Ba2SH2 in P-3m1 by GGA-PBEsol => elastic constant C13 25.53 GPa, elastic constant C33 62.34 GPa, elastic constant C44 21.85 GPa, Poisson's ratio (Hill average) 0.269, longitudinal speed of sound in a polycrystal 3.942 km/s, transverse speed of sound in a polycrystal 2.215 km/s
AuLuSi in P6_3mc by AM05 => energy of formation -0.81 eV/atom
IrBa2O4 in I4/mmm, +1.2% shear strain between [100] and [001] by r²SCAN => mean distance to the nearest neighbour 2.214 Å, shortest distance from O to its first shell of neighbours 2.005 Å, longest distance from O to its first shell of neighbours 2.060 Å
CsNaIn2Br4 in P2/m by HSE => calculated band gap 2.78 eV
Nb4Ta3 in I4/mmm, -1.6% biaxial strain in the (001) plane by HISS+SOC => density of states within about 0.2 eV of the Fermi level 1.115 states/eV per atom, energy relative to the unstrained cell 6.658 meV/atom, mean in-plane stress, positive in tension -3.740 GPa
HfTlLiF6 in P312 by PET-OMat-S (machine-learned potential) => elastic constant C44 9.69 GPa, Poisson's ratio (Hill average) 0.330, longitudinal speed of sound in a polycrystal 2.683 km/s, transverse speed of sound in a polycrystal 1.351 km/s, elastic Debye temperature 172.8 K
YSeO3F in P2_1/m, +1.5% uniaxial strain along [100], other dimensions held by GGA-PBEsol => lowest optical phonon at the zone centre (negative if imaginary) 49.19 cm⁻¹, mean electronic relative permittivity 3.013, long-wavelength refractive index (mean over directions) 1.736
nickel diphosphide (NiP2) in Pnnm, on the lattice of NiAs2 by HSE => calculated band gap 0.00 eV; vs measured: unstrained NiP2 (monoclinic, C2/c): band gap = 0.5 eV (polycrystal, thermal gap, extrapolated to 0 K, resistivity versus temperature)